Simulation summary

InGaZnO4 (amorphous, low density, 5.24 g/cm³), Ga atom (neighbours O at 1.83, 1.85 and 1.93 Å; H at 1.57 Å; nearest metal Ga at 2.99 Å; 1.57 Å from the defect) at an O vacancy holding two H (charge 0; as two H on metals; the missing O was bonded to 2 Ga and 1 Zn; nearest metals Zn at 1.7 Å, Ga at 2.0 Å, Ga at 2.7 Å, Zn at 2.8 Å and Zn at 3.5 Å)
functional: HSE06 on r2SCAN geometries
remark: such values missed their lab check; a learned potential made the glass; includes a lasting rearrangement of the glass; the sign means little, as η is near 1
quadrupole coupling C_Q of ⁷¹Ga: 17.7 MHz
field-gradient asymmetry η: 0.90